formula & system & functional & remark & calculated first moment of the I p gap-state energy referenced to the VBM [eV] & calculated iodine p gap-level bottom, from the VBM [eV] & calculated upper bound of the I p-derived gap state, referenced to the valence band edge [eV] & occupation of the in-gap I p state [%] & I site projection of the I p impurity level in the gap [%] \\
\hline
SnO$_{2}$:I (P42/mnm, 2.08% of the O sublattice, [I] = 1.1×10²¹ cm⁻³) & periodic neutral doping, host r2SCAN lattice, single mirror plane at the site, without spin-orbit coupling & LAK on r2SCAN geometries & not checked against measurements; another form is close in energy, and other methods may prefer it & 0.35 & 0.33 & 0.38 & 100 & 30 \\